hydroxylated bixbyite In2O3(111) (3.4 bridging OH/nm²) after adsorption of 3.4 HF/nm², simulation cell with a 1.78 nm² cross-section parallel to the surface | r2SCAN+rVV10 (remark: a rebuilt layer, which a real surface needn't reach; from a provisional projection) | mean F-In ICOHP for added F bonded to 1 In -4.56 eV | ICOBI bond index of the F–In bonds, averaged over added F with In coordination number 1 0.45
HF-covered InP(110) (8.2 HF/nm², initially bare), simulation cell with a 1.47 nm² cross-section parallel to the surface | r2SCAN+rVV10 (remark: a rebuilt layer, which a real surface needn't reach; from a provisional projection) | avg. F-In ICOHP (added F bonded to 2 In, ≥1 of them over 0.6 Å above it) -3.14 eV | ICOBI_avg(F–In) for introduced F bound to 2 In (the highest of them more than 0.6 Å above that F) 0.32